Simulation summary

compound & space group & method & result \\
\hline
Zn₄Ga₂Te₅ & I4₁/amd, no. 141 & r2SCAN+rVV10 with independent particles and HSE06's gap & IPA optical dielectric constant 8.90; maximum theoretical power conversion efficiency (PCE) of a solar absorber layer 500 nm thick 14.1 %; abs. coeff. (589 nm) 6.61 per μm \\
BaCuO₂ & Cmcm, no. 63 & r2SCAN+U with independent particles and r2SCAN+U's gap & IPA optical dielectric constant 5.57; abs. coeff. (589 nm) 43.85 per μm; maximum theoretical power conversion efficiency (PCE) of a solar absorber layer 50 nm thick 20.1 % \\
K₆LiCu₃Si₂As₆ & R32, no. 155 & r2SCAN with independent particles and HSE06's gap & IPA optical dielectric constant 8.85; maximum theoretical power conversion efficiency (PCE) of a solar absorber layer 500 nm thick 16.2 %; abs. coeff. (589 nm) 21.43 per μm \\
LiVS₂ & P6₃/mmc, no. 194 & r2SCAN+rVV10 with independent particles and HSE06's gap & IPA optical dielectric constant 10.59; abs. coeff. (589 nm) 25.71 per μm \\
CuFeO₂ & I-4m2, no. 119 & r2SCAN+U with independent particles and r2SCAN+U's gap & IPA optical dielectric constant 5.82; abs. coeff. (589 nm) 3.92 per μm; maximum theoretical power conversion efficiency (PCE) of a solar absorber layer 30 nm thick 10.3 % \\
TiV₂O₄ & Fd-3m, no. 227 & r2SCAN+U with independent particles and r2SCAN+U's gap & IPA optical dielectric constant 7.11; abs. coeff. (589 nm) 20.22 per μm; maximum theoretical power conversion efficiency (PCE) of a solar absorber layer 30 nm thick 17.8 % \\
Fe₄O₅ & Cmcm, no. 63 & r2SCAN+U with independent particles and r2SCAN+U's gap & IPA optical dielectric constant 6.88; abs. coeff. (589 nm) 1.85 per μm; maximum theoretical power conversion efficiency (PCE) of a solar absorber layer 30 nm thick 12.9 % \\
InWO₄ & C2/m, no. 12 & r2SCAN with independent particles and G0W0's gap & IPA optical dielectric constant 5.46; maximum theoretical power conversion efficiency (PCE) of a solar absorber layer 500 nm thick 10.7 %; abs. coeff. (589 nm) 0.00 per μm \\